Calculated properties

three-step thermal Rh ALD on Rh(211) (Rh(acac)(COD) → O$_3$ → H$_2$), doses: 10 Pa for 2 s then 100 Pa for 10 s then 100 Pa for 10 s, with 5 s purges, acac: acetylacetonate, cod: 1,5-cyclooctadiene | a mean-field microkinetic model on optB88-vdW//rev-vdW-DF2 (worse than guessing on published processes) (remark: this model missed its lab check; every site acts as a step edge in the model; the precursor already loosens a ligand as it lands; the model has no sink for the precursor's carbon, so any that stays limits growth; saturation is unsure, as dense layers rebuild the surface; no growth of Rh; that may be false, as this functional puts deposition too far uphill) | net Rh GPC at 100 °C: 0.00 atoms/nm²
wurtzite GaN with Lu on 33.3% of the cation sites, (0001) film at +1% biaxial strain, one quasi-random Ga32Lu16N48 cell, uniform polarization reversal through the layered hexagonal structure | r²SCAN+rVV10 (remark: not checked against measurements) | energy barrier for polarization reversal: 293.5 meV per formula unit | energy difference between the reversed and initial states at fixed dopant positions: 1.3 meV per formula unit | ½ΔP on switching, c-axis component: 106.1 μC/cm2
amorphous InGaZnO4 with 6.9 OH per nm², band of the antisymmetric deformation of CH3 bonded to Al (4 modes per cell) at the reacting site after the step O-H* + AlMe3 → O-AlMe2* + CH4, 1.2 nm² cell | rev-vdW-DF2 (remark: not checked against measurements; one small patch, and a learned potential made the glass; the product may have lower forms) | infrared intensity per cell for polarization perpendicular to the surface: 2.4 km/mol
Ru(acac)2 adsorbed on Al-terminated RuAl(100) precovered with 7.4 Al per nm², 1.61 nm² cell, acac: acetylacetonate | optB88-vdW//rev-vdW-DF2 (remark: the same calculation in rev-vdW-DF2 missed its lab check on clean surfaces) | ΔE$_{form}$ (ref. Ru(s), CH$_4$(g), H$_2$O(g), H$_2$(g)): 5.75 eV
otherwise H-covered diamond(110), reaction BH2* → BH* + H* (decomposition of an adsorbed fragment; the group's H moves to a surface C atom that is bonded to its site) at two bonded surface atoms (C-BH2 and bare C), cell area 1.07 nm² | HSE06-D3(BJ)//r²SCAN+rVV10 (remark: r2SCAN+rVV10 missed its lab check on barriers; other bonds change too; the surface rearranged as it relaxed) | barrier height ΔE‡: 1.20 eV | E$_a$,rev: 1.05 eV
c-BN, defect pair of sulfur at the nitrogen position and a boron vacancy (SN–VB), charge +1, spin 1/2, about Cs symmetry, nucleus: B with 3 N at 1.53 to 1.55 Å and 1 S at 1.89 Å, 3.08 Å from the atom with the most spin | PBEsol on HSE06 geometries (remark: may be spin-contaminated) | isotropic component of the boron-11 hyperfine interaction: -11.9 MHz | A$_{dip}$(¹¹B) (A∥ = A$_{iso}$ + 2A_dip): -2.91 MHz | e²qQ/h for ¹¹B: 0.92 MHz | atomic spin population (Voronoi partitioning): -0.033 electrons
gas-phase ligand exchange Ta((CH3)3CN)(N(CH3)2)3 + Al(CH3)3 → Ta((CH3)3CN)(N(CH3)2)2(CH3) + Al(N(CH3)2)(CH3)2 | ωB97M-V//ωB97X-D3(BJ) (remark: not checked against measurements; the saddle lies below the separated products) | enthalpy of activation at 298 K (singlet pathway, from separated reactants): -31.5 kJ mol⁻¹
clean NiO(100), reaction NiCl2(PMe3)* + 2 H* (on O) → Ni vacancy holding 2 H + NiCl2(PMe3)(g) at a top Ni atom (originally bonded to 5 O), 1.38 nm² supercell | RPBE//r²SCAN+rVV10 (remark: not checked against measurements; a structure isn't fully relaxed; another spin state is close in energy) | desorption energy of the volatile etch product: 0.49 eV
CH$_3$CH(CH$_3$)OH* → CH$_3$CH(CH$_2$)OH* + H* on Ru(0001) precovered with 4.9 C$_2$H$_5$/nm², supercell area of 1.02 nm² | optB88-vdW//rev-vdW-DF2 (remark: the same calculation in rev-vdW-DF2 missed its lab check on clean surfaces' barriers; the layer has a lower arrangement that the search missed; the search may have missed a lower arrangement of the layer) | E$_{TS}$ − E$_{IS}$, with the adsorbed reactant as initial state: 0.97 eV | difference in gas-referenced transition-state energy between the covered and clean surfaces (covered − clean): 0.53 eV
GaP (space group F-43m) doped with 7.7×10²⁰ cm⁻³ Be occupying 3.12% of the Ga sublattice, neutral dopants on a regular lattice, r2SCAN cell of the dopant-free crystal, SOC off | TASK on r²SCAN geometries (remark: the same calculation in HSE06 missed its lab check) | computed dopant-induced band-gap change ΔE$_g$ between host-derived band edges: -0.006 eV
diamond-cubic Ge, defect pair of a boron substitutional and a phosphorus substitutional (BGe–PGe), at the measured lattice, charge 0, C3v symmetry, local vibrational mode: the 4th highest of 4 | r2SCAN meta-GGA | harmonic vibrational frequency: 307 cm^-1 | ω$_{harm}$ (defect B: ¹¹B → ¹⁰B): 307 cm^-1
Al2O3 on As-terminated GaAs(001), Al atom (bonded to 4 O at 1.79 to 1.91 Å and 1 Cl at 2.32 Å; bonded to the added Cl; 2.1 Å into the amorphous Al2O3 from the interface) at an As dangling bond (backed by two Ga) with added Cl (charge 0; 0.5 Å into the GaAs from the interface) in a stack | PBEsol ΔSCF on HSE06 geometries (remark: atoms' shifts narrowly missed their lab check; one small model of the interface; the passivant doesn't stay bonded at the defect; the defect has rebonded away from its first site; the frozen core made Al's shifts 12% off in test molecules) | E$_B$ − ⟨E$_B$⟩ for Al 2p (average taken inside the amorphous Al$_2$O$_3$ without the defect): -0.13 eV | initial-state Al 2p CLS vs. the mean line of the defect-free a-Al$_2$O$_3$ interior: 0.18 eV | core-hole screening part of the aluminum 2p XPS peak shift from the mean position inside the defect-free amorphous Al$_2$O$_3$ layer: -0.31 eV
borosilicate glass with four B to 15 Si (modelled as Si30B8O72), one N2 molecule, at one cell's lowest site, centred 3.16 Å from the nearest atom of the undisturbed glass, closest contact N to O 3.08 Å, at rest | r²SCAN+rVV10 (remark: the glass is a bond-switching model) | net Bader charge on the molecule: -0.01 e | intramolecular bond length: 1.112 Å | maximum displacement magnitude among the glass matrix atoms: 0.08 Å | E$_{strain}$ (glass): 0.00 eV
amorphous indium gallium zinc oxide with an atomic ratio of In:Ga:Zn = 1:1:2, O atom (bonded to 2 Ga and 1 Zn; 3.81 Å from the defect) at an O vacancy holding one H (charge +1; as H on metal; the missing O was bonded to 1 In and 2 Zn; nearest metals Zn at 1.9 Å, Zn at 1.9 Å, In at 2.8 Å, Ga at 3.2 Å and Ga at 3.4 Å) | HSE06 on r²SCAN geometries (remark: such values missed their lab check; a learned potential made the glass) | nuclear quadrupole coupling constant C_Q of ¹⁷O: 5.73 MHz
a Si vacancy near the interface of HfO2/SiO2 on Si0.75Ge0.25(001) strained to Si, 3.1 Å into the Si0.75Ge0.25 from interface 4, the lower (001) face of Si0.75Ge0.25 against SiO2, at a site bonded to 2 Ge + 2 Si | r2SCAN meta-GGA (remark: one site in one model; a nearby site is lower; a lower state of another sort isn't counted; not converged with the cell's size; the same calculation in HSE06 missed its lab check) | effective correlation energy U_eff at charge state 0: 0.15 eV | effective correlation energy U_eff at charge state -1: 0.43 eV
one F atom replacing one O atom in amorphous Ga-Zn oxide (Ga:Zn atomic ratio 1:5), at an O position whose bonds measured 1.80 and 1.82 Å to Ga and 1.96 Å to Zn before the defect was introduced | r2SCAN meta-GGA (remark: a learned potential made the glass; not checked against measurements; one site in one model; one of its charges may have a lower form; the ion has left its site, so it's more like an interstitial near a neutral vacancy; includes a lasting rearrangement of the glass) | transition level ε(+/-) measured down from the CBM: -0.88 eV